First-principles data

rev-vdW-DF2//r2SCAN+rVV10 gives a neutral N atom on Si's site in H-covered 4H-SiC(11-20) (1.07 nm² cell) (remark: r2SCAN+rVV10 missed its lab check; includes a rearrangement of the surface; the dopant has lost some of that site's bonds) a segregation energy from the fifth atomic layer to the top atomic layer (negative if favourable) of -2.28 eV, a segregation energy from the fifth to the second atomic layer (negative if favourable) of -0.69 eV, a segregation energy E_seg in the third atomic layer relative to the fifth (negative if favourable) of -0.11 eV and an energy change on moving the substituent from the fifth atomic layer to the fourth (negative if favourable) of -0.06 eV.

RPBE//r2SCAN+rVV10 predicts that a neutral As atom on C's site in H-terminated diamond(110) (lateral cell area of 1.07 nm²) (remark: r2SCAN+rVV10 missed its lab check; a carrier lies partly on the slab's underside; includes a rearrangement of the surface; its electronic state is in doubt) has a segregation energy from the fifth atomic layer to the top atomic layer (negative if favourable) of -4.20 eV.

r2SCAN+rVV10 gives a neutral Mg atom on Ga's site in clean GaAs(111)A-(2×2) surface (lateral cell area of 1.66 nm²) (remark: this method missed its lab check; a carrier lies partly on the slab's underside) a segregation energy from the fifth atomic layer to the top atomic layer (negative if favourable) of -0.29 eV and a segregation energy E_seg in the third atomic layer relative to the fifth (negative if favourable) of -0.19 eV.